First-principles data

Within r²SCAN+U shifted to the HSE06 gap, NiFe2P2O8 [P2_1/c] is found to have an onset of direct absorption at 1 per μm of 3.57 eV, a calculated onset above band gap of 0.01 eV, an onset of direct absorption at 10 per μm of 5.64 eV, a direct absorption at 589 nm of 0.00 per μm and an efficiency of an ideal solar cell 0.5 μm thick by direct absorption of 0.7 %.